Cl on C's site next to P on C's site in 4H-SiC (space group P63mc) (4H polytype, charge 0, Cs symmetry) was studied in RPBE at r2SCAN's lattice, where its ⟨d(P–Si)⟩ over 4 Si neighbors of the defect P equals 2.125 angstrom.